## cesium rubidium rhenium oxide CsRb2ReO4 in P-421m
r2SCAN results
ΔE relative to the I-4 configuration: -3.501 meV per atom

## Ag2CuNTe4 in P-42c
LDA results
remark: doubtful: it includes the strain energy of another functional's geometry
ΔE relative to the I-4 configuration: 4.613 meV per atom

## silver lithium indium telluride AgLiIn2Te4 in P1
LDA results
remark: doubtful: it includes the strain energy of another functional's geometry
ΔE relative to the I-4 configuration: 34.13 meV per atom

## cadmium mercury zinc sulfide CdHgZn2S4 in Fmm2
PET-OMAD-S (machine-learned potential) results
ΔE relative to the I-4 configuration: 9.963 meV per atom

## MgHgSi2As4 in Fmm2
PET-OMAD-S (machine-learned potential) results
ΔE relative to the I-4 configuration: 71.63 meV per atom

## Mg4SeSTe2 in P1
HSE06 results
ΔE relative to the I-4 configuration: 14.34 meV per atom

## BeCu2GeS4 in Ama2
B3PW91 results
remark: doubtful: it includes the strain energy of another functional's geometry
ΔE relative to the I-4 configuration: 37.13 meV per atom

## silver zinc aluminum telluride Ag2ZnAlTe4 in Ama2
HSE03 results
remark: doubtful: it includes the strain energy of another functional's geometry
ΔE relative to the I-4 configuration: 11.17 meV per atom

## Ag2InAsS4 in Ama2
PBEsol results
remark: doubtful: the cells may differ in a second way, such as a distortion that only some of them made, so their differences needn't come from the stated change
ΔE relative to the I-4 configuration: -19.68 meV per atom

## ordered Sn0.125Ge0.125Si0.75 in C2, C2 configuration
HSEsol results
remark: doubtful: it includes the strain energy of another functional's geometry
ΔE relative to the I-4 configuration: -1.783 meV per atom

## Zn4SeSTe2 in Ama2
r2SCAN results
ΔE relative to the I-4 configuration: 7.945 meV per atom

## BeZnGe2N4 in Ama2
WC results
remark: doubtful: it includes the strain energy of another functional's geometry
ΔE relative to the I-4 configuration: 65.66 meV per atom

## Al4Si2SeS in I-42m
LDA results
remark: doubtful: it includes the strain energy of another functional's geometry
ΔE relative to the I-4 configuration: 19.71 meV per atom

## MgBeSnPbP4 in Ama2
SG4 results
ΔE relative to the I-4 configuration: 24.54 meV per atom

## copper cadmium tin selenide Cu2CdSnSe4 in Ama2
LDA results
remark: doubtful: it includes the strain energy of another functional's geometry
ΔE relative to the I-4 configuration: 52.91 meV per atom

## magnesium silver tin telluride MgAg2SnTe4 in Fmm2
SCAN results
remark: doubtful: it includes the strain energy of another functional's geometry
ΔE relative to the I-4 configuration: 6.004 meV per atom

## silver zinc chloride Ag2ZnCl4 in Aem2
vdW-DF2 results
remark: doubtful: it includes the strain energy of another functional's geometry
ΔE relative to the I-4 configuration: 30.31 meV per atom

## copper silver aluminum telluride CuAgAl2Te4 in P1
PBEsol results
ΔE relative to the I-4 configuration: 45.83 meV per atom

## mercury zinc tin antimonide HgZnSn2Sb4 in Fmm2
MACE-MPA-0 (machine-learned potential) results
ΔE relative to the I-4 configuration: -2.628 meV per atom

## copper mercury gallium sulfide CuHg2GaS4 in Aem2
BEEF-vdW results
remark: doubtful: it includes the strain energy of another functional's geometry
ΔE relative to the I-4 configuration: 6.385 meV per atom